First-principles data

## AuCu2SbSe4 [No. 121]
DFT (r2SCAN) results
remark: doubtful: the cell and its end members may not have kept one structure
formation energy referenced to the I-42m phases of Cu3SbSe4 and Au3SbSe4: 0.374 meV/atom